DFT results

Formula, Theory, Polaron binding energy [eV], Activation energy for hopping [eV], Optical trap energy [eV]
hole polaron in rutile-type SnO2 strained by +0.7% and 0%, our DFT code (PBEsol+U), 1.04, 0.488, 2.52
hole polaron in corundum Ga2O3 strained by +3% and −1%, our DFT code (PBEsol with a tuned U), 0.591, 0.409, 2.28
hole polaron in MgO, our DFT code (PBEsol with a tuned U), 0.254, 0.370, 1.84
hole polaron in corundum Al2O3 strained by +2% and −1%, our DFT code (PBEsol+U), 0.607, 0.511, 2.62
a hole in zircon HfSiO4 at strains of −1% and 0%, "VASP (tuned hybrid, single points)", 0.406, 0.268, 2.00
hole polaron in rutile-type SiO2 strained by −2% and −2%, our DFT code (PBEsol+U), -0.253, 0.397, 1.46
hole polaron in corundum In2O3 strained by −1.5% and 0%, our DFT code (PBEsol with a tuned U), 0.104, 0.295, 1.31